DFT results

With r2SCAN, we obtain for Li8Pr7Ge10 (space group Cmmm) a second-order elastic constant C44 of 53.7 GPa, a second-order elastic constant C55 of 64.7 GPa and a second-order elastic constant C66 of 38.4 GPa. Calculations on SrBiF7 (space group P2_1/m) with r²SCAN shifted to the HSE06 gap yield a long-wavelength refractive index of 1.60, an electronic dielectric constant of 2.57, a n at 589 nm of 1.63, a birefringence Δn at long wavelengths of 0.027, a birefringence at a wavelength of 589 nm of 0.030 and an Abbe number Vd of 34. Calculations on Ti3Ru2Ag (space group P4/mmm) with r2SCAN yield a real relative permittivity (n² − k²) at 633 nm of 9.6 and an imaginary part of the dielectric function at 633 nm of 28. With r2SCAN, we obtain for YPd2Cu (space group I4/mmm) an avg. Bader vol. (Y) of 13.4 Å³, an avg. Bader vol. (Pd) of 19.7 Å³ and an avg. Bader vol. (Cu) of 14.8 Å³. With r2SCAN, we obtain for HfTaNb2 (space group P4/mmm) a free-carrier plasma energy without interband screening of 6.90 eV, a smallest principal Drude plasma energy ħω_p of 5.95 eV, an energy of the lowest plasmon mode of 13.19 eV, a plasmonic quality factor −ε1/ε2 at 633 nm of 0.80, a solar absorptance of an opaque sample of 32 % and a fraction of daylight transmitted by a 10-nm-thick film of 38 %. With r2SCAN, we obtain for Nb3C2S (space group P63/mmc) a shortest Nb–C distance of 2.21 Å and a shortest Nb–S distance of 2.58 Å. Calculations on Y5Zn (space group P4/mmm) with r2SCAN yield a net spin moment of 0.00 μ_B/atom. Calculations on Sn3O4 (space group Pbam) with r²SCAN shifted to the HSE06 gap yield a computed blueshift of the absorption onset from the bandgap of 1.01 eV, a lowest photon energy with direct absorption coefficient α_dir ≥ 10 μm⁻¹ of 3.05 eV, a direct-transition absorption coefficient α(589 nm) of 0.85 per μm and an ideal PCE at 0.5 μm absorber thickness (direct transitions only) of 13.9 %. Calculations on KLiIrCl6 (space group P-31c) with r²SCAN+rVV10 yield an Ir atomic magnetic moment μ(Ir) of 0.53 Bohr magnetons. Calculations on BaAg4Zn2 (space group I4/mmm) with r2SCAN (remark: metallic, and in good metals electrons carry most of the heat) yield a Pugh's ductility index (B/G) of 3.56, a longitudinal sound velocity vL of 3.30 km s⁻¹, a transverse elastic wave velocity vt of 1.49 km s⁻¹, an average sound velocity of 1.68 km s⁻¹, a θ_Debye of 184 K and a minimum lattice contribution to the thermal conductivity of 0.47 W m⁻¹ K⁻¹. With r2SCAN, we obtain for Y2RhSi2 (space group C2/m) a magnetic polarization J of 0.069 T and a spin polarization at the Fermi level of 29 %. With r2SCAN, we obtain for Sc2MnIr5B2 (space group P4/mbm) an avg. Bader charge (Sc) of 1.69 e, an avg. Bader charge (Mn) of 0.88 e, an avg. Bader charge (Ir) of -0.89 e and an avg. Bader charge (B) of 0.09 e. With r2SCAN, we obtain for Cu3Zn2Al8 (space group Cmmm) an avg. Bader vol. (Cu) of 22.0 Å³, an avg. Bader vol. (Zn) of 26.3 Å³ and an avg. Bader vol. (Al) of 10.5 Å³. With r2SCAN, we obtain for FrTl4F5 (space group C2/m) an electron effective mass at 4° from the a axis of 0.35 m0, an electron effective mass along [010] of 0.62 m0 and an electron effective mass along a direction 4° from the reciprocal axis c* of 7.0 m0. With r²SCAN+rVV10, we obtain for CsAmTe4 (space group P4/nbm) an avg. Bader vol. (Cs) of 40.9 Å³, an avg. Bader vol. (Am) of 22.8 Å³ and an avg. Bader vol. (Te) of 40.0 Å³. Calculations on KFeAuI5 (space group C2/c) with r²SCAN+U+rVV10 yield an avg. Bader charge (K) of 0.85 e, an avg. Bader charge (Fe) of 1.11 e, an avg. Bader charge (Au) of 0.02 e and an avg. Bader charge (I) of -0.40 e. Calculations on Sr3Ca3Pd4 (space group Amm2) with r2SCAN yield an occupation n_4d per Pd atom of 9.7 and an occupied Pd 4d band center relative to the Fermi level of -2.61 eV. Calculations on TiCu2Zn3 (space group P6_3/mmc) with r2SCAN yield an occupation n_3d per Ti atom of 3.3, an occupied Ti 3d band center relative to the Fermi level of -1.61 eV, an occupation n_3d per Cu atom of 9.8, an occupied Cu 3d band center relative to the Fermi level of -3.38 eV, an occupation n_3d per Zn atom of 10 and an occupied Zn 3d band center relative to the Fermi level of -7.51 eV. With r²SCAN+rVV10 shifted to the HSE06 gap, we obtain for Cs2Mg3SiAs4 (space group C222) a computed blueshift of the absorption onset from the bandgap of 0.31 eV, a lowest photon energy with direct absorption coefficient α_dir ≥ 10 μm⁻¹ of 2.49 eV, a direct-transition absorption coefficient α(589 nm) of 1.1 per μm and an ideal PCE at 0.5 μm absorber thickness (direct transitions only) of 18.0 %. With r2SCAN, we obtain for Ba2Pt4InSn (space group P-3m1) a plasma frequency of 4.78 eV, a r.m.s. Fermi speed of 7.61 ×10⁵ m/s, a ρλ of 17.5 ×10⁻¹⁶ Ω m², a smallest intraband plasma frequency of 1.09 eV, a max. plasma freq. of 5.81 eV and a ρ × λ (best axis) of 12.0 ×10⁻¹⁶ Ω m². With r2SCAN, we obtain for Na2U2HfS6 (space group C2/m) a modulus of the U atomic spin moment with SO coupling of 2.31 Bohr magnetons, a modulus of the Hf atomic spin moment with SO coupling of 0.15 Bohr magnetons and a total ms (with SOC) of 5.77 μB per formula unit. Calculations on Au3InGaSb (space group P2_1/m) with r2SCAN yield an avg. Bader charge (Au) of -0.66 e, an avg. Bader charge (In) of 0.78 e, an avg. Bader charge (Ga) of 0.70 e and an avg. Bader charge (Sb) of 0.48 e. With r2SCAN, we obtain for Nb2MnFe3 (space group P6_3/mmc) an imaginary part of the dielectric constant due to interband transitions at 0.5 eV of 104, an imaginary part of the dielectric constant due to interband transitions at 0.75 eV of 86, an imaginary part of the dielectric constant due to interband transitions at 1 eV of 62, an imaginary part of the dielectric constant due to interband transitions at 1.25 eV of 49, an imaginary part of the dielectric constant due to interband transitions at 1.5 eV of 39 and an imaginary part of the dielectric constant due to interband transitions at 2 eV of 31. With r²SCAN+rVV10, we obtain for ordered LaTe0.75S0.25 (space group R-3m) a free-carrier plasma energy without interband screening of 2.85 eV, a smallest principal Drude plasma energy ħω_p of 2.46 eV, an energy of the lowest plasmon mode of 10.60 eV, a solar absorptance of an opaque sample of 51 %, a fraction of daylight transmitted by a 10-nm-thick film of 72 % and a bandwidth of hyperbolic dispersion of 0.00 eV.